Calculated properties

According to HSE06 hybrid DFT, Cs<sub>4</sub>Rb<sub>3</sub>KBr<sub>8</sub> (R-3m) has a theoretical E<sub>g</sub>^SOC of 5.35 eV.

According to r2SCAN+rVV10, RbNaY2Cl8 (P2/m) has a d<sub>NN</sub>(Y–Cl) of 2.57 angstrom, a d<sub>NN</sub>(Na–Cl) of 2.76 angstrom and a d<sub>NN</sub>(Rb–Cl) of 3.08 angstrom.